Computed values

| Formula | Symmetry | Functional | Result |
|---|---|---|---|
| Ga6Y2Ca(10-11) slab | #191 | r²SCAN | E_vac − E_F 3.5 eV |
| Cu4Th3P4O2 | #139 | r²SCAN | total magnetic moment per atom 0.0 μB/atom |
| Ba3CdCr4P8O32 | #1 | r2SCAN+U | atomic volume 13 Å³/atom |
| Be9Nb2Ta | #166 | r²SCAN | total magnetic moment per atom 0.0 μB/atom |